1. Sr2Zn2Sb2O (#194): PET-OMAD-S (machine-learned potential) K0 53 GPa
2. Cs4Cd2SnSi (#38): LDA K0 16 GPa
3. KNa2TlBr2Cl2 (#10): GGA-PBEsol K0 21 GPa
4. Mn4Fe3Ni (#42): MEAM (force field) K0 152 GPa